Computed values

When TiO2 (P42/mnm) is measured, a = 4.593, c = 2.961 Å (rutile). rutile TiO2 (space group P42/mnm) was studied in DFT-LDA, where its a-axis lattice constant equals 4.548 Å and its c-axis lattice parameter equals 2.917 Å.